Computed values

| Compound | System | Theory | Remark | IAO-derived net atomic charge q(Zn) in the ground state [e] |
|---|---|---|---|---|
| amorphous SiO2 on amorphous InGaZnO4 | Zn atom (bonded to 4 O at 1.97 to 2.05 Å; 6.0 Å into the amorphous InGaZnO4 from the interface) in a stack | DFT-HSE06 | one small model of the interface | 1.50 |